Computed values

- triclinic BaZnSi<sub>3</sub>O<sub>8</sub> (space group #2): r2SCAN meta-GGA r.m.s. amplitude of vibration of silicon parallel to the a axis at 298 K 0.084 angstrom, Si rms displacement from equilibrium along b, ⟨u_b²⟩^(1/2), at 298 K 0.074 angstrom, square root of the c-axis mean-square displacement (MSD) of Si at 298 K 0.082 angstrom, r.m.s. amplitude of vibration of oxygen parallel to the a axis at 298 K 0.121 angstrom, O rms displacement from equilibrium along b, ⟨u_b²⟩^(1/2), at 298 K 0.109 angstrom, square root of the c-axis mean-square displacement (MSD) of O at 298 K 0.114 angstrom